Calculated properties

Compound	Symmetry	System	Method	Remark	Equilibrium activation energy for diffusion by the Si vacancy mechanism, relative to its most stable site (Ti-rich limit) [eV]	Equilibrium activation energy for diffusion by the Si vacancy mechanism, relative to its most stable site (Si-rich limit) [eV]
TiSi2	Cmcm	Ca dissolved, chemical-potential range limited by precipitation of the pure elements or by vacancies forming spontaneously, without other compounds as competing phases	DFT-r2SCAN	this method missed its lab check	0.49	2.98